| Compound | System | Functional | Remark | Result |
|---|---|---|---|---|
| amorphous-phase GeSe | reaction Ge-Ge + NH3 → Ge-NH2 + H-Ge of one molecule with one Ge-Ge bond, selected typical bond: 2.64 Å, target Ge coordination: 2 Se and 1 Ge, leaving Ge coordination: 2 Se and 2 Ge, angles to the bond at the leaving atom: 109°, 111°, 131° | transition-state theory on r²SCAN+rVV10 | not checked against measurements; a learned potential made the glass; other bonds change too; no tunnelling or back reaction | log10 prefactor (s⁻¹, incl. ZPE term, 25 °C) 16.3; log10 of the reaction rate constant k in s⁻¹ at 400 °C, starting from the molecular precursor state beside the bond 0.2; log10 prefactor (s⁻¹, incl. ZPE term, 400 °C) 14.6; log10 of the reaction rate constant k in s⁻¹ at 900 °C, starting from the molecular precursor state beside the bond 5.9; log10 prefactor (s⁻¹, incl. ZPE term, 900 °C) 14.2 |
| amorphous-phase GeS$_{2}$ | reaction Ge-S + NH3 → Ge-NH2 + H-S of one molecule with one Ge-S bond, site selected for a low-lying product state, Ge–S distance 2.42 Å, first shell of 2 S for the attacked Ge and 2 Ge for the leaving S, Ge–S–Ge = 89° | transition-state theory on r²SCAN+rVV10 | not checked against measurements; a learned potential made the glass; the highest of 2 saddles; no tunnelling or back reaction | log10 prefactor (s⁻¹, incl. ZPE term, 25 °C) 15.8; log10 of the reaction rate constant k in s⁻¹ at 400 °C, starting from the molecular precursor state beside the bond 7.8; log10 prefactor (s⁻¹, incl. ZPE term, 400 °C) 14.7; log10 of the reaction rate constant k in s⁻¹ at 900 °C, starting from the molecular precursor state beside the bond 10.5; log10 prefactor (s⁻¹, incl. ZPE term, 900 °C) 14.4 |
| SiCO glass without hydrogen (carbon content 9 at.%, represented by Si$_{42}$C$_{10}$O$_{64}$) | reaction Si-C + H2S → Si-SH + H-C of one molecule with one Si-C bond, for one 2.05 Å bond picked to give a low-energy transition state, where C bonded to 4 Si (at 100°, 101° and 113° to the bond) is displaced from Si bonded to 2 O and 2 C | transition-state theory on r²SCAN+rVV10 | not checked against measurements; the glass is a bond-switching model; no tunnelling or back reaction | log10 prefactor (s⁻¹, incl. ZPE term, 900 °C) 10.2 |
| amorphous-phase Hf$_{2}$Si$_{2}$O$_{5}$N$_{2}$ | reaction Hf-O + H2 → Hf-H + H-O of one molecule with one Hf-O bond, single representative site, Hf-O length 2.11 Å, attacked Hf coordination 4 O + 2 N, leaving O coordination 1 Si + 2 Hf, angles at O of 97 and 100 deg to the bond | transition-state theory on r²SCAN+rVV10 | not checked against measurements; a learned potential made the glass; other bonds change too; includes the molecule's move from another atom, where it may react more easily; no tunnelling or back reaction | log10 prefactor (s⁻¹, incl. ZPE term, 25 °C) 13.1; log10 prefactor (s⁻¹, incl. ZPE term, 400 °C) 12.9; log10 prefactor (s⁻¹, incl. ZPE term, 900 °C) 12.7 |
| organosilicate glass (SiCOH) with one methyl group to three Si (modelled as Si30C10O55H30) | reaction Si-O + H2S → Si-SH + H-O of one molecule with one Si-O bond, at one 1.6 Å bond picked as typical, with the attacked Si bonded to 4 O, and the leaving O to 2 Si at an angle of 145° to the bond | transition-state theory on r²SCAN+rVV10 | not checked against measurements; the glass is a bond-switching model; no tunnelling or back reaction | log10 prefactor (s⁻¹, incl. ZPE term, 25 °C) 11.4; log10 of the reaction rate constant k in s⁻¹ at 400 °C, starting from the molecular precursor state beside the bond -9.7; base-10 logarithm of the per-bond reaction rate in s⁻¹ under equilibrium with the gas phase (p = 1 bar, T = 400 °C) -14.3; log10 prefactor (s⁻¹, incl. ZPE term, 400 °C) 11.1; log10 of the reaction rate constant k in s⁻¹ at 900 °C, starting from the molecular precursor state beside the bond -0.9; base-10 logarithm of the per-bond reaction rate in s⁻¹ under equilibrium with the gas phase (p = 1 bar, T = 900 °C) -6.2 |
| OSG network (SiCOH) of composition Si$_{22}$C$_{22}$O$_{33}$H$_{66}$ with as many CH3 groups as silicon atoms | reaction Si-O + CH3OH → Si-OCH3 + H-O of one molecule with one Si-O bond, single site chosen for a low-energy transition state: bond length 1.64 Å, Si under attack with 3 O and 1 C neighbors, departing O with 2 Si neighbors and a bond angle of 127° | transition-state theory on r²SCAN+rVV10 | not checked against measurements; the glass is a bond-switching model; no tunnelling or back reaction | log10 prefactor (s⁻¹, incl. ZPE term, 900 °C) 11.6 |